Calculations on tetragonal LaOBr (space group P4/nmm) with vdW-DF3-opt2 yield an enthalpy of formation of -3.15 eV atom⁻¹. With B3LYP, we obtain for monoclinic Re4Si7 (space group Cm) a theoretical band gap of 0.78 eV. When ReSi1.75 (alloy, triclinic, P1) is measured, the band gap is 0.15 eV (298 K, indirect, optical measurements). With PBE, we obtain for wurtzite CdSe an enthalpy of formation of -0.63 eV atom⁻¹. As measured, CdSe (P63mc) has a formation enthalpy of -144.8 kJ/mol. Calculations on beta-CoAl with BLYP yield an a-axis lattice constant of 2.878 Å. As measured, CoAl (Pm-3m) has a = 2.86 Å (CsCl type).